| Crystal | Functional | Bulk modulus [GPa] | experimental value |
|---|---|---|---|
| InP | PET-MAD-S 1.6+D3(BJ) (machine-learned potential) | 67 | bulk modulus = 72.5 GPa |